First-principles data

Within r2SCAN+rVV10, tetragonal As3 Ni4 Rb1 [No. 123] is found to have a photon-energy span of the hyperbolic band of 0.62 eV, a CIELAB chroma of 17, a perceptual lightness L* of 79, a CIELAB red–green component of 1, a yellowness (b*) of 17 and a lowest plasma energy ħω_p over all polarisations of 0.74 eV.

Within r²SCAN, monoclinic In2 O1 Ti6 [No. 12] is found to have a photon-energy span of the hyperbolic band of 0.00 eV, a CIELAB chroma of 4, a perceptual lightness L* of 76.5, a CIELAB red–green component of 1, a yellowness (b*) of 4 and a lowest plasma energy ħω_p over all polarisations of 1.39 eV.

Within r²SCAN, tetragonal Ca5 Ge1 Si2 [No. 140] is found to have a photon-energy span of the hyperbolic band of 0.00 eV, a CIELAB chroma of 7, a perceptual lightness L* of 75.2, a CIELAB red–green component of -7, a yellowness (b*) of -2 and a planar-surface α_s of 57 %.

tetragonal Fe1 Mo1 Ta4 [No. 123] was studied in r²SCAN, where its photon-energy span of the hyperbolic band equals 0.00 eV, its CIELAB chroma equals 3, its perceptual lightness L* equals 80, its CIELAB red–green component equals 2, its yellowness (b*) equals 2 and its lowest plasma energy ħω_p over all polarisations equals 2.87 eV.

rhombohedral Ir3 La1 [No. 166] was studied in r²SCAN, where its photon-energy span of the hyperbolic band equals 0.00 eV, its CIELAB chroma equals 4, its perceptual lightness L* equals 83, its CIELAB red–green component equals 1, its yellowness (b*) equals 4 and its lowest plasma energy ħω_p over all polarisations equals 2.89 eV.

orthorhombic Ge3 Si2 Y3 [No. 43] was studied in r²SCAN, where its photon-energy span of the hyperbolic band equals 0.00 eV, its CIELAB chroma equals 3, its perceptual lightness L* equals 77, its CIELAB red–green component equals 0.00, its yellowness (b*) equals 3 and its lowest plasma energy ħω_p over all polarisations equals 2.12 eV.

orthorhombic Ba3 Cu1 Zn3 [No. 44] was studied in r²SCAN, where its photon-energy span of the hyperbolic band equals 0.00 eV, its CIELAB chroma equals 17, its perceptual lightness L* equals 84.7, its CIELAB red–green component equals -2, its yellowness (b*) equals 17 and its lowest plasma energy ħω_p over all polarisations equals 2.53 eV.

tetragonal Ti1 W7 [No. 123] was studied in r²SCAN, where its photon-energy span of the hyperbolic band equals 0.00 eV, its CIELAB chroma equals 4, its perceptual lightness L* equals 79, its CIELAB red–green component equals 2, its yellowness (b*) equals 4 and its lowest plasma energy ħω_p over all polarisations equals 6.02 eV.